DFT results

WS(g) + e⁻ → W(g) + S⁻(g) by CCSD(T)//ωB97X-D3(BJ) (remark: not checked against measurements; some of this molecule's thresholds have a large triples correction; includes a large, rough spin-orbit shift; a ground state's spin is unsure) → thermochemical onset at 0 K 3.12 eV
gaseous GeH2(thf)⁻, doublet, in loosely held pieces, anion of: dihydrido(tetrahydrofuran)germanium by ωB97X-D3(BJ) → Hirshfeld charge on Ge -0.53 e, Hirshfeld atomic spin population of germanium 0.88
4H-SiC (P63mc, no. 186), Pd on the C site, 4H, C(h) site, q = +2 by HSE06 (remark: from a small supercell, whose images affect the defect strongly) → separation between the palladium atom and each of its 3 nearest silicon atoms 2.21 Å, Pd–Si bond-stretching stiffness for each of the 3 Si atoms closest to Pd 14.2 eV/Å², distance between Pd and its 4th closest Si neighbour 2.23 Å, Pd–Si stretching force constant for the 4th nearest Si atom 13.2 eV/Å²
Σ85 (11 7 0)[001] symmetric tilt grain boundary in bcc W by r2SCAN (remark: this method missed its lab check) → GBE (grain boundary energy) 2.711 J/m², BFV (boundary free volume per unit area) 0.27 Å
HF on amorphous HfO2 with fluorine at 6.7 per nm², coverage 0.84 per nm², reacted: split into F (on Hf) and H (on O), 1 F-H bond opened by HSE06-D3//r2SCAN+rVV10 (remark: not checked against measurements; one small patch, and a learned potential made the glass; the surface is metastable, as it has a lower form; other products may be lower) → reactive chemisorption energy, gas-phase reference (negative = exothermic) -1.44 eV
As–Sn pair (neutral atoms, isolated), lowest potential curve found, separated-atom asymptote set to zero by scalar-relativistic PBE0 (remark: not checked against measurements) → V(r = 0.7 Å) 799.5 eV, V(r = 0.8 Å) 489.7 eV, V(r = 0.9 Å) 298.5 eV, V(r = 1 Å) 183.5 eV, V(r = 1.1 Å) 115.1 eV, V(r = 1.2 Å) 73.45 eV
dissociation of adsorbed CHCO into adsorbed CCO and H on Cu(111) by harmonic transition-state theory on RPBE//rev-vdW-DF2 → log10 of the forward rate constant in s⁻¹ at 200 °C 4.3, log10 of the forward rate constant in s⁻¹ at 300 °C 5.8, log10 of the forward rate constant in s⁻¹ at 400 °C 6.9, log₁₀(k_−1/s⁻¹), reverse step, per site with θ = 1 for each reacting adsorbate, T = 300 °C 5.7
TaSi2 (P6222, no. 180), Li solute, chemical-potential range limited by precipitation of the pure elements or by vacancies forming spontaneously, without other compounds as competing phases by r2SCAN (remark: not checked against measurements) → equilibrium activation energy for diffusion by the interstitial mechanism, relative to its most stable site (Ta-rich limit) 3.90 eV, equilibrium activation energy for diffusion by the interstitial mechanism, relative to its most stable site (Si-rich limit) 3.22 eV
a-Ga2O3, O atom (bonded to 3 Ga at 1.86 to 1.94 Å) (the 2nd highest in coupling of 3 such), defect-free, melt-quenched sample 2 by HSE06 on r2SCAN geometries (remark: such values missed their lab check; a learned potential made the glass) → oxygen-17 quadrupolar coupling C_Q 5.93 MHz
hydrogenated amorphous silicon carbon nitride (SiCN:H) with 39 at.% H (model composition Si36N22C28H54), reaction Si-C + H2O → Si-OH + H-C of one molecule with one Si-C bond, one representative site, d(Si–C) = 1.89 Å, attacked Si bound to 3 N + 1 C, leaving C to 2 H + 2 Si, ∠Si–C–X = 107°, 110°, 115° by rev-vdW-DF2 on r2SCAN+rVV10 geometries (remark: the same calculation in r2SCAN+rVV10 missed its lab check on reaction energies; the glass is a bond-switching model) → overall reaction energy from the free gas molecule and guest-free glass to the product (negative if downhill) 0.27 eV
ferroelectric Pca2_1 HfO2(001) film sandwiched between W(110) electrodes under short-circuit conditions, single-domain ferroelectric 6 cation planes thick, misfit taken up by straining bcc W, abrupt interfaces, taking P = 0 for cubic fluorite by LDA on r2SCAN+rVV10 geometries (remark: the same calculation in HSE06 missed its lab check; the film is so thin that its interfaces distort its middle) → conduction-band offset from the electrode Fermi level (P away from the interface) 1.55 eV, φBn at the interface where P points from the film into the electrode 1.78 eV, hole SBH at the interface on the tail side of the polarization vector 2.80 eV, Schottky barrier for holes ΦBp (P toward the contact) 2.57 eV
wurtzite AlN with Lu on 8.33% of the cation sites, (0001) film at -2% biaxial strain, one quasi-random Al44Lu4N48 cell, lowest unconstrained path found for polarization reversal in 48 formula units by r2SCAN+rVV10 → cell volume per cation at the saddle point 21.55 Å³, c/a ratio at the saddle point 1.681, computed band gap (at the transition state) 4.13 eV